First-principles data

With HSE06, we obtain for a neutral Zr vacancy in HfZrO4 in I41/amd (24-atom cell, from the pure elements) (remark: doubtful: it includes the strain energy of another functional's geometry) a defect formation energy of 18.47 eV.

With HSE06, we obtain for AlGaIn₃Sb₅ in Imm2, orthorhombic a lattice constant a of 4.516 Å, a lattice constant b of 4.516 Å, a lattice constant c of 31.96 Å, a density of 5.349 g/cm³, a mean distance to the nearest neighbour of 2.743 Å and a shortest distance between two atoms of 2.696 Å.

With LDA, we obtain for a neutral B interstitial in Hf2V3Co in R-3m (24-atom cell, from the pure elements) (remark: doubtful: it includes the strain energy of another functional's geometry) a defect formation energy of -0.10 eV.

Calculations on IrMnCaGe₂ in I4̄m2, tetragonal with HSE06 yield a density of states within about 0.4 eV of the Fermi level of 0.339 states/eV per atom, a spin polarisation near the Fermi level of 17.40 % and a largest spin moment on one atom of 4.010 μB.